DFT results

| crystal | system | method | remark | result |
|---|---|---|---|---|
| interstitial H near SiO₂-covered polar faces of Al₀.₂₅Ga₀.₇₅N | 0.0 Å into the amorphous SiO2 from interface 2, the N face, (000-1), of Al0.25Ga0.75N against SiO2, bonded to 1 O at charge +1, bonded to 1 N at charge -1 | HISS | one site in one model; a metastable level in HSE06; the H stays a proton, with its electrons on the stack's own atoms; its depth differs with its charge; the same calculation in HSE06 missed its lab check | energy of the +1/0 transition level relative to the valence-band edge of Al₀.₂₅Ga₀.₇₅N 3.58 eV |
| nitrogen vacancy (V_N) in the vicinity of the Al₂O₃/Al₀.₂₅Ga₀.₇₅N(0001) interface | 1.5 Å into the Al0.25Ga0.75N from interface 1, the Ga face, (0001), of Al0.25Ga0.75N against Al2O3 | TASK | one site in one model; a metastable level in HSE06; the defect moves or rebonds away from this site; the same calculation in HSE06 missed its lab check | energy of the +2/+1 transition level relative to the valence-band edge of Al₀.₂₅Ga₀.₇₅N 1.14 eV |